Calculated properties

Crystal & Case & Functional & Remark & Mean polar displacement of Mg along a [Å] & Mean polar displacement of Mg along b [Å] & Mean polar displacement of Mg along c [Å] & Ionic polarization from formal charges [μC/cm²] \\
\hline
rock-salt MgO with 2 Sc in place of Mg and 1 vacant Mg site in a 16 f.u. cell & lowest arrangement found, stress-free, space group Fmm2, pseudocubic axes a ≤ b ≤ c & DFT (LDA) & not checked against measurements; includes local shifts around the defects & 0.007 & 0.007 & 0.000 & 0.2 \\